Simulation summary

DFT (PBEsol) predicts that MgAl2Se4 (I-42m) has an atomic volume of 25 Å³/atom.